DFT results

PBE run on Pt1 S4 Sn1 in P2/m, No. 10, +2% isotropic strain within the (100) plane (remark: doubtful: it includes the strain energy of another functional's geometry) finished: strain-induced change in total energy = 2.309 meV/atom
PBEsol run on Co3Pt2Ni3 in P-4m2, +2% biaxial strain in the (001) plane, other dimensions held (remark: doubtful) finished: strain-induced change in total energy = 13.82 meV/atom
PET-MAD-S 1.6 (machine-learned potential) run on C2 Ge1 Si2 Sn1 in P3m1, No. 156, (0001) biaxial strain, ε∥ = +3.6%, ε⊥ = 0 finished: strain-induced change in total energy = 30.66 meV/atom, mean biaxial stress (tension positive) = 8.142 GPa
PET-OMat-S (machine-learned potential) run on Ge1 Ir1 in Pnma, No. 62, -0.5% isotropic strain within the (001) plane finished: strain-induced change in total energy = 0.694 meV/atom, mean biaxial stress (tension positive) = -1.397 GPa
PBE+D3(BJ) run on O6 Sn5 Zn1 in Pmm2, No. 25, -1% axial strain in the [010] direction finished: strain-induced change in total energy = 0.109 meV/atom, applied uniaxial stress (σ > 0 for tension) = -0.186 GPa, hole conductivity effective mass (directional harmonic mean) = 1.001 m_e
PET-OMat-S (machine-learned potential) run on Ba3 O9 Ti2 Zr1 in P4/mmm, No. 123, [100]–[001] shear strain: +1.5% finished: strain-induced change in total energy = 1.004 meV/atom, τ = 1.549 GPa
PET-OMAD-S (machine-learned potential) run on HfTiN2 in Pmmn, +0.75% biaxial strain in the (001) plane finished: strain-induced change in total energy = 1.966 meV/atom, mean biaxial stress (tension positive) = 3.986 GPa
PBE run on Al2 N1 P1 in P3m1, No. 156, +2% isotropic strain within the (11-20) plane finished: strain-induced change in total energy = 7.652 meV/atom, mean biaxial stress (tension positive) = 4.147 GPa
PET-OMat-S (machine-learned potential) run on MoNbN2 in P-6m2, -0.8% uniaxial strain along [0001] finished: strain-induced change in total energy = 0.870 meV/atom, applied uniaxial stress (σ > 0 for tension) = -3.289 GPa
CHGNet 0.3.0 (machine-learned potential) run on face-centered cubic Cu, under uniaxial strain of +2.4% in the [111] direction, other dimensions fixed finished: strain-induced change in total energy = 5.104 meV/atom, applied uniaxial stress (σ > 0 for tension) = 5.440 GPa
PET-MAD-S 1.6 (machine-learned potential) run on Br1 Cl1 F2 Pb2 in P4mm, No. 99, -3% axial strain in the [100] direction finished: strain-induced change in total energy = 3.030 meV/atom, applied uniaxial stress (σ > 0 for tension) = -1.515 GPa
PBE run on Mg1 O4 Sn1 Zn2 in P-42m, No. 111, under uniaxial strain of +1.6% in the [001] direction, other dimensions fixed finished: strain-induced change in total energy = 1.198 meV/atom
PBEsol run on corundum-type Rh2O3, +1% isotropic strain within the (10-10) plane (remark: doubtful) finished: strain-induced change in total energy = 1.912 meV/atom
SevenNet-0 (machine-learned potential) run on ilmenite-type LiTaO3 in R-3, +5.4% shear strain between [11-20] and [0001] finished: strain-induced change in total energy = 1.753 meV/atom, τ = 0.925 GPa
r²SCAN run on Br6 K2 Se1 in Fm-3m, No. 225, -1% axial strain in the [110] direction finished: strain-induced change in total energy = 0.263 meV/atom, applied uniaxial stress (σ > 0 for tension) = -0.235 GPa
SCAN run on wurtzite AlSb in P63mc, No. 186, [11-20]–[0001] shear strain: +4.5% finished: strain-induced change in total energy = 4.802 meV/atom, τ = 1.158 GPa